DFT results

When a sheet of SnPtS2Se2 (space group P2/m) (1 layer) is calculated with r²SCAN+D3(BJ), the effective mass of electrons is 0.45 m₀.
When rhombohedral ordered ZnS0.8Se0.2 (space group R3m, No. 160) is calculated with DFT-PBEsol, the effective mass of electrons is 0.15 m₀.
We ran DFT-PBE on monoclinic Al2Na2K4AsP3 (space group Cm, No. 8) and found that its effective mass of electrons is 0.19 m₀.
We ran WC on a freestanding sheet of PbSe (lead monoselenide) and found that its effective mass of electrons is 0.12 m₀.
We ran LDA+U on tetragonal VScCaSrO6 (space group I-4, No. 82) (remark: doubtful) and found that its effective mass of electrons is 1.11 m₀.
When triclinic Si5C7 (space group P1, No. 1) is calculated with DFT-r2SCAN, the effective mass of electrons is 0.53 m₀.
We ran DFT-PBEsol on cubic SnMg4SiO8 (space group F-43m, No. 216) and found that its effective mass of electrons is 0.33 m₀.
We ran DFT (LDA) on Na6AsPS4Se4 (space group P1) and found that its effective mass of electrons is 0.48 m₀.
We ran DFT-PBEsol on Zn4Se3Te (space group Amm2) and found that its effective mass of electrons is 0.09 m₀.
When tetragonal BiNbO4 (bismuth orthoniobate) (space group I41/amd, No. 141) is calculated with WC, the effective mass of electrons is 0.48 m₀.
We ran DFT-r2SCAN on monoclinic Bi4Se4IBr3 (space group Pm, No. 6) and found that its effective mass of electrons is 0.35 m₀.
When double perovskite ReLiBa2O6 is calculated with DFT-PBEsol, the effective mass of electrons is 0.95 m₀.
We ran PBE+D3(BJ) on rhombohedral Sn2CdZnO6 (space group R3, No. 146) and found that its effective mass of electrons is 0.17 m₀.
We ran DFT-r2SCAN on orthorhombic Ti2N2S (space group Cmc21, No. 36) and found that its effective mass of electrons is 0.96 m₀.
When orthorhombic Si2CO6 (space group C222, No. 21) is calculated with DFT-PBEsol, the effective mass of electrons is 0.54 m₀.
We ran DFT-PBEsol on tetragonal SnZrSe4 (space group I-4, No. 82) and found that its effective mass of electrons is 0.67 m₀.
We ran DFT-PBEsol on tetragonal ZrHfSr2O6 (space group I4/m, No. 87) and found that its effective mass of electrons is 0.67 m₀.
We ran DFT-PBE on monoclinic Al3GaMg6O12 (space group Cm, No. 8) and found that its effective mass of electrons is 0.33 m₀.
When tetragonal Hf2CaBaO6 (space group I-42m, No. 121) is calculated with DFT (LDA), the effective mass of electrons is 0.81 m₀.
When tetragonal Al4AsP3O16 (space group I-4, No. 82) is calculated with DFT-PBEsol, the effective mass of electrons is 0.89 m₀.
We ran mBJ on trigonal ZnMg3Si2O8 (space group P-3m1, No. 164) and found that its effective mass of electrons is 0.46 m₀.
We ran PBE+D3(BJ) on monoclinic AgAlCl4 (silver tetrachloroaluminate) (space group C2/m, No. 12) and found that its effective mass of electrons is 0.40 m₀.
We ran RPBE on trigonal Al3In2ScN6 (space group P3m1, No. 156) and found that its effective mass of electrons is 0.26 m₀.
We ran GLLB-SC on triclinic Zn3MgSi4N8 (space group P1, No. 1) and found that its effective mass of electrons is 0.34 m₀.
When Al3As2Sb (space group Imm2) is calculated with DFT-PBE, the effective mass of electrons is 0.34 m₀.
When a freestanding sheet of rhombohedral ordered WSe1.75S0.25 (space group R3m, No. 160) (1 layer) is calculated with PBE+D3(BJ), the effective mass of electrons is 0.59 m₀.
When orthorhombic Ca2SrF6 (space group Immm, No. 71) is calculated with PBE+D3(BJ), the effective mass of electrons is 0.54 m₀.
When K4Se3S3 (space group P1) is calculated with DFT-PBEsol, the effective mass of electrons is 0.48 m₀.
When orthorhombic ZnCdMgS2O (space group Cmc21, No. 36) is calculated with PBE+D3(BJ), the effective mass of electrons is 0.19 m₀.
When Bi4SeS5 (space group P21/m) is calculated with DFT-PBEsol, the effective mass of electrons is 0.42 m₀.
We ran LDA+SOC on vacancy-ordered double perovskite rubidium hexachloropalladate(IV) (space group Fm-3m, No. 225) and found that its effective mass of electrons is 0.65 m₀.
We ran DFT (LDA) on orthorhombic ordered Sn0.5Si0.5O2 (space group C2221, No. 20) and found that its effective mass of electrons is 0.55 m₀.